DFT results

Hg3In3As2PSe3 (space group Cm) by PET-OMat-S (machine-learned potential) → bulk modulus 45 GPa
MgScCu₂Ga₂ (space group P3̄m1, no. 164) by PET-OMAD-S (machine-learned potential) → bulk modulus 81 GPa